Formula, System, Functional, Remark, Total energy of the two-hydroxyl configuration minus that of the molecular configuration [eV]
"single absorbed water molecule (intact H₂O or 2 OH) in bulk amorphous Ga-Zn oxide, Ga:Zn = 1:2", "at a site beside a void where it rests at charge 0 as two hydroxyls, with O bonded to Zn at 1.98 Å, Zn at 2.00 Å, Zn at 2.11 Å, and O bonded to Zn at 1.89 Å, Zn at 1.94 Å, Zn at 2.22 Å", HSE06 (relaxed in HSE06), "a learned potential made the glass; not checked against measurements, and a related check on crystals missed; one site in one model", -0.72